DFT results

polar o-ZrO2 with 6.25% of the cations replaced by Al and 1.56% of the O sites left vacant as compensation, -2% biaxial strain relative to the polar phase's (001) plane, lowest-energy orientation for this phase, one Zr30Al2O63 SQS cell; LDA (remark: not checked against measurements); shortest cell edge in the pseudocubic setting: 4.900 Å; pseudocubic lattice parameter bpc, with apc ≤ bpc ≤ cpc: 5.086 Å; largest pseudocubic lattice parameter: 5.209 Å
tetragonal (P42/nmc) ZrO2 with Y on 6.25% of the cation sites and Ta on 6.25% of the cation sites, stress-free, one quasi-random Zr28Y2Ta2O64 cell; r2SCAN (remark: not checked against measurements); shortest cell edge in the pseudocubic setting: 5.101 Å; pseudocubic lattice parameter bpc, with apc ≤ bpc ≤ cpc: 5.108 Å; largest pseudocubic lattice parameter: 5.236 Å
tetragonal HfO2:Sc,Nb (P42/nmc, 6.25% Sc and 6.25% Nb relative to all cations), 0 GPa, Hf28Sc2Nb2O64 quasirandom supercell, single configuration; HSE06 (remark: not checked against measurements; the tetragonal cell is distorted, and is tetragonal only on average); shortest cell edge in the pseudocubic setting: 5.064 Å; pseudocubic lattice parameter bpc, with apc ≤ bpc ≤ cpc: 5.093 Å; largest pseudocubic lattice parameter: 5.238 Å
Ta-doped m-ZrO2 (space group P21/c), 12.5% Ta and 3.12% charge-compensating vacancies on the cation sites, 0 GPa, Zr27Ta4O64 quasirandom supercell, single configuration; r2SCAN+rVV10 (remark: not checked against measurements); shortest cell edge in the pseudocubic setting: 5.104 Å; pseudocubic lattice parameter bpc, with apc ≤ bpc ≤ cpc: 5.214 Å; largest pseudocubic lattice parameter: 5.261 Å
tetragonal (P42/nmc) Hf0.5Zr0.5O2 with Gd on 6.25% of the cation sites and compensating vacancies on 1.56% of the O sites, clamped to the polar phase's (001) plane at -1% biaxial strain, in its own lowest orientation, one quasi-random Hf15Zr15Gd2O63 cell; PBEsol (remark: not checked against measurements; the tetragonal cell is distorted, and is tetragonal only on average); shortest cell edge in the pseudocubic setting: 5.002 Å; pseudocubic lattice parameter bpc, with apc ≤ bpc ≤ cpc: 5.180 Å; largest pseudocubic lattice parameter: 5.207 Å
lutetium-doped ZrO2, antipolar orthorhombic phase (Pbca), 12.5% of cation sites doped, 3.12% of oxygen sites vacant as compensation, 0 GPa, Zr28Lu4O62 quasirandom supercell, single configuration; PBEsol (remark: not checked against measurements); shortest cell edge in the pseudocubic setting: 5.069 Å; pseudocubic lattice parameter bpc, with apc ≤ bpc ≤ cpc: 5.112 Å; largest pseudocubic lattice parameter: 5.239 Å
Pbca-phase ZrO2:Y (Y on 6.25% of cation sites) with compensating vacancies on 1.56% and further uncompensated vacancies on 3.12% of O sites, 0 GPa, Zr30Y2O61 quasirandom supercell, single configuration; r2SCAN (remark: not checked against measurements); shortest cell edge in the pseudocubic setting: 5.060 Å; pseudocubic lattice parameter bpc, with apc ≤ bpc ≤ cpc: 5.111 Å; largest pseudocubic lattice parameter: 5.269 Å
t-ZrO2 (P42/nmc), -3% biaxial strain relative to the polar phase's (001) plane, lowest-energy orientation for this phase; PBEsol (remark: not checked against measurements); shortest cell edge in the pseudocubic setting: 4.899 Å; pseudocubic lattice parameter bpc, with apc ≤ bpc ≤ cpc: 5.099 Å; largest pseudocubic lattice parameter: 5.220 Å
tetragonal (P42/nmc) Hf0.5Zr0.5O2 with Ca on 3.12% of the cation sites and compensating vacancies on 1.56% of the O sites, clamped to the polar phase's (111) plane at -1% biaxial strain, in its own lowest orientation, one quasi-random Zr16Hf15CaO63 cell; LDA (remark: not checked against measurements; the tetragonal cell is distorted, and is tetragonal only on average); shortest cell edge in the pseudocubic setting: 5.047 Å; pseudocubic lattice parameter bpc, with apc ≤ bpc ≤ cpc: 5.059 Å; largest pseudocubic lattice parameter: 5.090 Å
monoclinic (P21/c) Hf0.5Zr0.5O2 with In on 18.8% of the cation sites and compensating vacancies on 4.69% of the O sites, stress-free, one quasi-random Hf13Zr13In6O61 cell; r2SCAN+rVV10 (remark: not checked against measurements); shortest cell edge in the pseudocubic setting: 5.161 Å; pseudocubic lattice parameter bpc, with apc ≤ bpc ≤ cpc: 5.182 Å; largest pseudocubic lattice parameter: 5.307 Å
P21/c ZrO2 with 12.5% Y on the cation sublattice, 3.12% compensating vacancies on the O sublattice and sequential dopant filling of adjacent (010) cation planes (indexed in the polar cell), Zr28Y4O62 supercell, cell shape and volume relaxed to zero stress; r2SCAN+rVV10; shortest cell edge in the pseudocubic setting: 5.177 Å; pseudocubic lattice parameter bpc, with apc ≤ bpc ≤ cpc: 5.247 Å; largest pseudocubic lattice parameter: 5.306 Å
Ti-doped antipolar orthorhombic Pbca ZrO2 with 12.5% of the cation sites occupied by Ti, 0 GPa, Zr28Ti4O64 quasirandom supercell, single configuration; PBEsol (remark: not checked against measurements); shortest cell edge in the pseudocubic setting: 4.979 Å; pseudocubic lattice parameter bpc, with apc ≤ bpc ≤ cpc: 5.039 Å; largest pseudocubic lattice parameter: 5.212 Å
P21/c HfO2 with 3.12% of the cations replaced by Ba and 6.25% by Nb, 0 GPa, Hf29Nb2BaO64 quasirandom supercell, single configuration; HSE06 (remark: not checked against measurements); shortest cell edge in the pseudocubic setting: 5.146 Å; pseudocubic lattice parameter bpc, with apc ≤ bpc ≤ cpc: 5.188 Å; largest pseudocubic lattice parameter: 5.315 Å
t-Hf0.5Zr0.5O2 (P42/nmc), +1% biaxial strain relative to the polar phase's (001) plane, lowest-energy orientation for this phase, one Hf16Zr16O64 SQS cell; r2SCAN (remark: not checked against measurements); shortest cell edge in the pseudocubic setting: 5.054 Å; pseudocubic lattice parameter bpc, with apc ≤ bpc ≤ cpc: 5.101 Å; largest pseudocubic lattice parameter: 5.319 Å
monoclinic (P21/c) HfO2 with Sc on 6.25% of the cation sites and compensating vacancies on 1.56% of the O sites, clamped to the polar phase's (111) plane at +1% biaxial strain, in its own lowest orientation, one quasi-random Hf30Sc2O63 cell; LDA (remark: not checked against measurements); shortest cell edge in the pseudocubic setting: 4.868 Å; pseudocubic lattice parameter bpc, with apc ≤ bpc ≤ cpc: 5.018 Å; largest pseudocubic lattice parameter: 5.232 Å
t-Hf0.5Zr0.5O2:Pb (P42/nmc) with 6.25% Pb on the cation sublattice and 3.12% charge-compensating V_O on the O sublattice, 0 GPa, Hf15Zr15Pb2O62 quasirandom supercell, single configuration; r2SCAN (remark: not checked against measurements; the tetragonal cell is distorted, and is tetragonal only on average); shortest cell edge in the pseudocubic setting: 5.128 Å; pseudocubic lattice parameter bpc, with apc ≤ bpc ≤ cpc: 5.138 Å; largest pseudocubic lattice parameter: 5.196 Å
aluminum-doped Hf0.5Zr0.5O2, antipolar orthorhombic phase (Pbca), 6.25% of cation sites doped, 1.56% of oxygen sites vacant as compensation, -2% biaxial strain relative to the polar phase's (111) plane, lowest-energy orientation for this phase, one Hf15Zr15Al2O63 SQS cell; r2SCAN (remark: not checked against measurements); shortest cell edge in the pseudocubic setting: 4.969 Å; pseudocubic lattice parameter bpc, with apc ≤ bpc ≤ cpc: 5.036 Å; largest pseudocubic lattice parameter: 5.193 Å
monoclinic P21/c HfO2 with 9.38% cation-site Ca doping and 4.69% of O sites vacant for charge compensation, 0 GPa, Hf29Ca3O61 quasirandom supercell, single configuration; LDA (remark: not checked against measurements); shortest cell edge in the pseudocubic setting: 5.091 Å; pseudocubic lattice parameter bpc, with apc ≤ bpc ≤ cpc: 5.152 Å; largest pseudocubic lattice parameter: 5.235 Å
t-Hf0.5Zr0.5O2:Zn (P42/nmc) with 3.12% Zn on the cation sublattice and 1.56% charge-compensating V_O on the O sublattice, 0 GPa, Zr16Hf15ZnO63 quasirandom supercell, single configuration; HSE06 (remark: not checked against measurements; the tetragonal cell is distorted, and is tetragonal only on average); shortest cell edge in the pseudocubic setting: 5.082 Å; pseudocubic lattice parameter bpc, with apc ≤ bpc ≤ cpc: 5.089 Å; largest pseudocubic lattice parameter: 5.185 Å
nickel-doped Hf0.5Zr0.5O2, antipolar orthorhombic phase (Pbca), 6.25% of cation sites doped, 3.12% of oxygen sites vacant as compensation, 0 GPa, Hf15Zr15Ni2O62 quasirandom supercell, single configuration; r2SCAN+rVV10 (remark: not checked against measurements); shortest cell edge in the pseudocubic setting: 5.004 Å; pseudocubic lattice parameter bpc, with apc ≤ bpc ≤ cpc: 5.081 Å; largest pseudocubic lattice parameter: 5.219 Å
barium-doped HfO2, antipolar orthorhombic phase (Pbca), 3.12% of cation sites doped, 1.56% of oxygen sites vacant as compensation, +1% biaxial strain relative to the polar phase's (001) plane, lowest-energy orientation for this phase, one Hf31BaO63 SQS cell; r2SCAN+rVV10 (remark: not checked against measurements); shortest cell edge in the pseudocubic setting: 4.973 Å; pseudocubic lattice parameter bpc, with apc ≤ bpc ≤ cpc: 5.069 Å; largest pseudocubic lattice parameter: 5.305 Å
monoclinic P21/c HfO2 with 3.12% cation-site Ca doping and 1.56% of O sites vacant for charge compensation, +2% biaxial strain relative to the polar phase's (001) plane, lowest-energy orientation for this phase, one Hf31CaO63 SQS cell; PBEsol (remark: not checked against measurements); shortest cell edge in the pseudocubic setting: 5.122 Å; pseudocubic lattice parameter bpc, with apc ≤ bpc ≤ cpc: 5.127 Å; largest pseudocubic lattice parameter: 5.337 Å
Pbca-phase Hf0.5Zr0.5O2:Y (Y on 6.25% of cation sites) with compensating vacancies on 1.56% and further uncompensated vacancies on 1.56% of O sites, 0 GPa, Hf15Zr15Y2O62 quasirandom supercell, single configuration; LDA (remark: not checked against measurements); shortest cell edge in the pseudocubic setting: 4.985 Å; pseudocubic lattice parameter bpc, with apc ≤ bpc ≤ cpc: 5.030 Å; largest pseudocubic lattice parameter: 5.204 Å
polar o-HfO2 with 3.12% of the cations replaced by Sr and 1.56% of the O sites left vacant as compensation, +2% biaxial strain relative to the polar phase's (111) plane, lowest-energy orientation for this phase, one Hf31SrO63 SQS cell; r2SCAN (remark: not checked against measurements); shortest cell edge in the pseudocubic setting: 5.077 Å; pseudocubic lattice parameter bpc, with apc ≤ bpc ≤ cpc: 5.115 Å; largest pseudocubic lattice parameter: 5.308 Å
antipolar orthorhombic (Pbca) ZrO2 with Al on 6.25% of the cation sites and Ta on 6.25% of the cation sites, stress-free, one quasi-random Zr28Al2Ta2O64 cell; r2SCAN+rVV10 (remark: not checked against measurements); shortest cell edge in the pseudocubic setting: 4.995 Å; pseudocubic lattice parameter bpc, with apc ≤ bpc ≤ cpc: 5.058 Å; largest pseudocubic lattice parameter: 5.226 Å
P21/c monoclinic HfO2 doped with Zr on 25% of cation sites, dopants filling adjacent cation planes in turn, planes normal to b of the polar phase, Hf24Zr8O64 supercell, cell shape and volume relaxed to zero stress; PBEsol; shortest cell edge in the pseudocubic setting: 5.107 Å; pseudocubic lattice parameter bpc, with apc ≤ bpc ≤ cpc: 5.182 Å; largest pseudocubic lattice parameter: 5.280 Å
antipolar orthorhombic (Pbca) Hf0.5Zr0.5O2 with La on 6.25% of the cation sites and compensating vacancies on 1.56% of the O sites, stress-free, one quasi-random Hf15Zr15La2O63 cell; r2SCAN+rVV10 (remark: not checked against measurements); shortest cell edge in the pseudocubic setting: 5.041 Å; pseudocubic lattice parameter bpc, with apc ≤ bpc ≤ cpc: 5.110 Å; largest pseudocubic lattice parameter: 5.269 Å
monoclinic (P21/c) ZrO2 with Ca on 3.12% of the cation sites and compensating vacancies on 1.56% of the O sites, clamped to the polar phase's (001) plane at +3% biaxial strain, in its own lowest orientation, one quasi-random Zr31CaO63 cell; r2SCAN+rVV10 (remark: not checked against measurements); shortest cell edge in the pseudocubic setting: 5.124 Å; pseudocubic lattice parameter bpc, with apc ≤ bpc ≤ cpc: 5.217 Å; largest pseudocubic lattice parameter: 5.431 Å
tetragonal (P42/nmc) Hf0.75Zr0.25O2, stress-free, one quasi-random Hf24Zr8O64 cell; HSE06; shortest cell edge in the pseudocubic setting: 5.062 Å; pseudocubic lattice parameter bpc, with apc ≤ bpc ≤ cpc: 5.062 Å; largest pseudocubic lattice parameter: 5.190 Å
antipolar orthorhombic ZrO2 (Pbca) with 6.25 cat.% La, 3.12 cat.% Ge and charge-compensating oxygen vacancies (1.56% of O sites), 0 GPa, Zr29La2GeO63 quasirandom supercell, single configuration; r2SCAN (remark: not checked against measurements); shortest cell edge in the pseudocubic setting: 5.075 Å; pseudocubic lattice parameter bpc, with apc ≤ bpc ≤ cpc: 5.132 Å; largest pseudocubic lattice parameter: 5.277 Å
ZrO2 (Pca2₁) doped with Si at 6.25% of the cation sublattice, 0% biaxial strain relative to the polar phase's (001) plane, lowest-energy orientation for this phase, one Zr30Si2O64 SQS cell; r2SCAN+rVV10 (remark: not checked against measurements); shortest cell edge in the pseudocubic setting: 5.049 Å; pseudocubic lattice parameter bpc, with apc ≤ bpc ≤ cpc: 5.053 Å; largest pseudocubic lattice parameter: 5.306 Å
t-ZrO2:In (P42/nmc) with 6.25% In on the cation sublattice and 1.56% charge-compensating V_O on the O sublattice, -2% biaxial strain relative to the polar phase's (111) plane, lowest-energy orientation for this phase, one Zr30In2O63 SQS cell; LDA (remark: not checked against measurements); shortest cell edge in the pseudocubic setting: 5.022 Å; pseudocubic lattice parameter bpc, with apc ≤ bpc ≤ cpc: 5.025 Å; largest pseudocubic lattice parameter: 5.112 Å